HSE06 predicts that La on Hf's site next to a vacancy of O in HfO2 (Pca21) has a metastable trap level E_t − E_v (−/2−) of 5.42 eV, a metastable trap depth E_c − E_t (−/2−) of 0.67 eV, a metastable trap level E_t − E_v (2−/3−) of 5.36 eV and a metastable trap depth E_c − E_t (2−/3−) of 0.73 eV.
r²SCAN predicts that a Ga(Si)-Liᵢ pair in low quartz (silicon(IV) oxide) (remark: Ga_Si–Li_i(-2) can rearrange into a lower defect; the host may rearrange around Ga_Si–Li_i(-2); some electrons of Ga_Si–Li_i(-2) may be the host's own; Ga_Si–Li_i can rearrange into a lower defect) has a metastable trap level E_t − E_v (−/2−) of 5.81 eV.